## zinc-blende SiGe in F-43m, (V(Si)–Sn(Ge)) defect complex, an ordered alloy, charge +1, spin 1/2, about Cs symmetry, nucleus: Ge with 3 Si at 2.40 to 2.44 Å, 3.86 Å from the atom with the most spin, mean of 2 alike
DD-PBE0 on HSE06 geometries results
remark: sensitive to the k-mesh; rough, as it's sensitive to the k-mesh; the isotropic part lacks core polarization
isotropic ⁷³Ge hyperfine coupling a: -17.8 MHz
axial ⁷³Ge hyperfine coupling b (A∥ = a + 2b): -3.05 MHz

## diamond-cubic germanium in Fd-3m, Cr(Ge) center, at the measured lattice, charge -1, spin 3/2, about C3v symmetry, nucleus: Ge with 3 Ge at 2.42 to 2.46 Å and 1 Cr at 2.46 Å, 2.46 Å from the atom with the most spin, mean of 3 alike
PBEsol on HSE06 geometries results
remark: may be spin-contaminated; sensitive to the k-mesh; the isotropic part lacks core polarization
isotropic ⁷³Ge hyperfine coupling a: 20.4 MHz
axial ⁷³Ge hyperfine coupling b (A∥ = a + 2b): 1.38 MHz

## alpha-alumina in R-3c, (Ge(Al)–Ge(Al)) defect complex, charge +1, spin 1/2, about C3 symmetry, nucleus: Ge with 6 O at 1.87 to 1.94 Å, part of the defect, 2.84 Å from the atom with the most spin
HSE06 results
remark: this charge is never the stable one; the isotropic part lacks core polarization
isotropic ⁷³Ge hyperfine coupling a: 0.24 MHz
axial ⁷³Ge hyperfine coupling b (A∥ = a + 2b): -0.13 MHz

## rutile GeO2 in P42/mnm, Ni on Ge's site, charge -1, spin 1/2, about D2h symmetry, nucleus: Ge with 6 O at 1.81 to 1.92 Å, 3.43 Å from the atom with the most spin, mean of 4 alike
r2SCAN on HSE06 geometries results
remark: the isotropic part lacks core polarization
isotropic ⁷³Ge hyperfine coupling a: -5.72 MHz
axial ⁷³Ge hyperfine coupling b (A∥ = a + 2b): -0.29 MHz

## wurtzite AlN in P63mc, Ge on Al's site next to Zn on Al's site, charge -1, spin 1/2, about C1 symmetry, nucleus: Ge with 4 N at 1.90 to 2.00 Å, part of the defect and with the most spin
HSE06 results
remark: this charge is never the stable one; the isotropic part lacks core polarization
isotropic ⁷³Ge hyperfine coupling a: -516 MHz
axial ⁷³Ge hyperfine coupling b (A∥ = a + 2b): -9.25 MHz

## cubic yttrium oxide in Ia-3, (N(O)–Ge(Y)) defect complex, charge +3, spin 1/2, on the Y site with 6 O at a mean 2.28 Å, about C1 symmetry, nucleus: Ge with 4 O at 1.85 to 1.94 Å and 1 N at 1.90 Å, part of the defect, 1.9 Å from the atom with the most spin
r2SCAN on HSE06 geometries results
remark: the isotropic part lacks core polarization
isotropic ⁷³Ge hyperfine coupling a: 23.8 MHz
axial ⁷³Ge hyperfine coupling b (A∥ = a + 2b): 0.57 MHz

## monoclinic zirconia in P21/c, (Hf(Zr)–Ge(Zr)) defect complex, charge -1, spin 1/2, about C1 symmetry, nucleus: Ge with 3 O at 1.84 to 1.87 Å, part of the defect and with the most spin
HSE06 results
remark: this charge is never the stable one; the isotropic part lacks core polarization
isotropic ⁷³Ge hyperfine coupling a: -1074 MHz
axial ⁷³Ge hyperfine coupling b (A∥ = a + 2b): -15.7 MHz